Calculations on gaseous GeH2F2 with ωB97X-D3(BJ) yield a magnitude of the dipole moment of 2.64 D. With LAK ΔSCF on r2SCAN geometries, we obtain for an O atom (neighbours Ga at 2.02 Å (which has 4 O), In at 2.17 Å (6 O), In at 2.23 Å (6 O), In at 2.23 Å (5 O); 2.44 Å from the defect) at an O vacancy holding one H (charge +1; as H on metal; the missing O was bonded to 2 In and 1 Ga; nearest metals Ga at 1.8 Å, In at 2.2 Å, In at 2.3 Å, In at 3.6 Å and Ga at 3.7 Å) in a-InGaZnO (In:Ga:Zn = 3:2:1) (remark: not checked against measurements; a learned potential made the glass; without the cell's charged background, about 0.2 eV higher per unit of positive charge) a core-electron binding energy shift ΔCEBE of O 1s from the O mean in the defect-free film of -0.40 eV. Calculations on a 4-atom Sn cluster on monolayer WS2 (lowest heaped or upright form) with r2SCAN+rVV10 yield a minimum Sn-Sn interatomic distance in the cluster of 2.82 Å, a shortest adsorbate–S(surface) distance of 3.50 Å, a Bader net charge on the supported cluster (positive = electron-deficient) of 0.14 e, a net spin magnetisation of the cluster by Hirshfeld partitioning of 0.0 μB and a cluster/support interaction energy with the isolated cluster kept at its adsorbed geometry (positive for attraction) of 0.45 eV. Calculations on Ag on Mg's site in MgO [Fm-3m] (charge +2, spin 1/2, about D4h symmetry, nucleus: Mg with 6 O at 2.05 to 2.17 Å, 3.03 Å from the atom with the most spin, mean of 8 alike) with DD-PBE0 on HSE06 geometries (remark: the isotropic part lacks core polarization) yield an isotropic HFCC of magnesium-25 of 0.77 MHz and an anisotropic ²⁵Mg hyperfine coupling constant b (A∥ = a + 2b) of -0.09 MHz. With r2SCAN + T-matrix and Boltzmann transport, we obtain for ruthenium replacing indium (Ru(In)) in c-In₂O₃ (In site of S₆ symmetry, q = +2, 3 unpaired e⁻, no free-carrier scattering, nd = 1×10²⁰ cm⁻³) (remark: this method missed its lab check on dopants that give free carriers; the defect's scattering is probably a little low; leaves out scattering by the defect's spin or reorientation; the change in the bonds probably reaches beyond the atoms calculated) a mean defect-induced phonon scattering rate at 0.5 THz of 0.016 ns⁻¹, a mean defect-induced phonon scattering rate at 1 THz of 0.24 ns⁻¹, a mean defect-induced phonon scattering rate at 1.5 THz of 1.3 ns⁻¹, a mean defect-induced phonon scattering rate at 2 THz of 5.1 ns⁻¹, a mean defect-induced phonon scattering rate at 3 THz of 38 ns⁻¹ and a mean defect-induced phonon scattering rate at 4 THz of 65 ns⁻¹. With DFT-PBEsol, we obtain for the band of the Si-Cl stretch of Cl bonded to Si (mixed with the Mo-Si stretch of Si bonded to three Cl and Mo; one mode per cell) at the reacting site after the step SiCl4 → SiCl3* + Cl* on clean Mo(110) (A_cell = 1.1 nm²) (remark: not checked against measurements; the product may have lower forms) an IR intensity per cell from the dynamic dipole normal to the surface of 81 km/mol. With r2SCAN ΔSCF, we obtain for an In atom (neighbours O at 2.03, 2.06, 2.12 and 2.14 Å; nearest metal Zn at 3.16 Å) in amorphous In-Zn mixed oxide with a molar In-to-Zn ratio of 2:1 (melt-quench model no. 5, without defects) (remark: not checked against measurements; a learned potential made the glass) a core-electron binding energy shift ΔCEBE of In 3d from the In mean in the defect-free film of 0.58 eV. Calculations on the band of the Mo-O stretch of O bonded to Mo and Si (mixed with the Si-O stretch of O bonded to Mo and Si; one mode per cell) at the reacting site after the step O-H* + MoO2Cl2 → O-MoO2Cl* + HCl on Si(100)-2×1 saturated with one OH and one H per dimer (OH groups aligned on one side of the row) (A_cell = 1.2 nm²) with rev-vdW-DF2 (remark: not checked against measurements; the product may have lower forms) yield an IR intensity per cell from the dynamic dipole normal to the surface of 0.0 km/mol. With DFT-PBEsol, we obtain for the Si vacancy on Ni/Si-terminated δ-Ni2Si(011) (ideal cut, lowest-energy termination) (remark: not checked against measurements; a lower form of the defect may exist; may depend on the cell's size; this ideal face wouldn't be stable in equilibrium) an effective formation energy at 300 °C relative to the stoichiometric bulk crystal of 0.22 eV. Calculations on the reaction HI* → H* + I* on Rh(111) precovered with 1.9 (Cp) per nm² (1.57 nm² cell) with rev-vdW-DF2 (remark: this method missed its lab check on clean surfaces' barriers; any barrier to entering the layer is left out; the saddle is mainly another motion than the bond's breaking) yield a transition-state energy relative to the gas-phase reactant of -0.58 eV. Calculations on the reaction O-Sn(tBu)(NMe2)2* + H2O → O-Sn(tBu)(NMe2)(OH)* + HNMe2 (co-reactant's ligand exchange; following O-H* + Sn(tBu)(NMe2)3 → O-Sn(tBu)(NMe2)2* + HNMe2; the grafted Sn is bonded to one O and one OH of the surface) on hydroxylated β-Ga2O3(010), with 5.8 terminal OH and 5.8 bridging OH per nm² (1.37 nm² cell) with HSE06-D3(BJ)//r2SCAN+rVV10 (remark: not checked against measurements) yield an adsorption energy before reaction (negative if bound) of -0.73 eV, an E(separated products) − E(separated reactants) of 0.20 eV, an energy change from the separated reactants to the separated products, at the energetically preferred site found of -0.53 eV, a reaction energy ΔE, separated reactants → adsorbed products (before desorption) of -0.09 eV and an E_des (product) of 0.29 eV. Calculations on the reaction O-SiMe(OMe)2* + H2O → O-SiMe(OH)(OMe)* + MeOH (co-reactant's ligand exchange; following O-H* + SiMe(OMe)3 → O-SiMe(OMe)2* + MeOH; the grafted Si is bonded to one O of the surface) on α-cristobalite SiO2(101) with 4.9 single silanols per nm² (1.63 nm² cell) with HSE06-D3(BJ)//r2SCAN+rVV10 yield a calculated thin-slab band gap including surface states before the reaction of 7.40 eV, a highest occupied level of the slab relative to the vacuum level before the reaction of -8.23 eV, a lowest unoccupied orbital energy of the unreacted slab on the vacuum scale of -0.83 eV, a calculated E_gap (thin slab, incl. surface states, TS) of 6.21 eV, a calculated thin-slab band gap including surface states after the reaction and removal of any gaseous product of 6.88 eV and a highest occupied orbital energy E_HOMO of the reacted slab (vacuum level at zero, any gaseous product desorbed) of -8.15 eV.